Task: estimate the r2SCAN+SOC result for B substituting for Zn in stannite Cu2ZnGeS4 (I-42m) (1 in 4) (remark: doubtful: it includes the strain energy of another functional's geometry).
Answer: energy of substitution 2.39 eV

Q: What does PET-OMat-S (machine-learned potential) give for Cs₄K₄Te₃Se (I4mm)?
A: The V/N is 47.1 A^3/atom.

Task: estimate the hybrid DFT (HSE06) result for SrLaCoH₆ (F4̄3m).
Answer: electronic density of states near the Fermi level (within about 0.4 eV) 0.005 states/eV per atom and largest single-site spin moment (m_max) 1.657 μ_B

Q: What does DFT (r2SCAN) give for Ge substituting for Mn in MnAl (Pm-3m) (1 in 16)?
A: The electronic density of states near the Fermi level (within about 0.4 eV) is 0.510 states/eV per atom, the near-EF spin polarization is -41.72 %, the net magnetic moment of the simulation cell (spin only) is 47.48 μ_B and the largest single-site spin moment (m_max) is 3.435 μ_B.

Task: estimate the DFT (r2SCAN) result for a freestanding sheet of CoTeMoO₆ (P2₁2₁2) (1L) (remark: not the ground state).
Answer: ionization potential (IP) 6.48 eV

Task: estimate the LAK result for ordered MgTe₀.₇₅S₀.₂₅ (Cm).
Answer: effective mass of electrons 0.30 m₀

Task: estimate the PET-OMat-S (machine-learned potential) result for MgPd₈ (I4/mmm).
Answer: E_f -0.23 eV/atom

Q: What does DFT-PBEsol give for the (010) surface of Ta3WMo (C2/m) (4.5 Å film)?
A: The electronic density of states near the Fermi level (within about 0.2 eV) is 1.272 states/eV per atom.

Task: estimate the hybrid DFT (HSE06) result for In3N2P (P3m1).
Answer: electronic density of states near the Fermi level (within about 0.4 eV) 0.050 states/eV per atom

Q: What does DFT (r2SCAN) give for a (101̄0)-oriented Ni₂Sn surface (P6₃/mmc) (film thickness 11.0 Å)?
A: The work function Φ is 4.75 eV.

Q: What does r2SCAN+D4 give for a (001)-oriented orthorhombic BaCu₂S₂ surface (film thickness 15.3 Å)?
A: The ionization potential (IP) is 3.06 eV.

Q: What does DFT (r2SCAN) give for RuCoCu2Al5 (Imm2)?
A: The electronic density of states near the Fermi level (within about 0.2 eV) is 0.441 states/eV per atom, the near-EF spin polarization is 9.95 % and the largest single-site spin moment (m_max) is 1.775 μ_B.

Task: estimate the DFT-PBEsol result for the (100) surface of Sr3Cr2O8 (C2) (4.3 Å film).
Answer: ionization potential (IP) 2.65 eV

Q: What does DFT (r2SCAN) give for K₂MgSnTe₄ (I4̄2m)?
A: The V/N is 34.9 A^3/atom.

Q: What does SevenNet-l3i5+D3(BJ) (machine-learned potential) give for a (112̄0)-oriented La₂LuScO₆ surface (P3m1) (film thickness 7.4 Å)?
A: The surface energy σ is 1.06 J/m2.

Task: estimate the hybrid DFT (HSE06) result for bismuth on the titanium site in Ti₂GeN (P6₃/mmc) (Bi doping level: 25%).
Answer: electronic density of states near the Fermi level (within about 0.4 eV) 0.368 states/eV per atom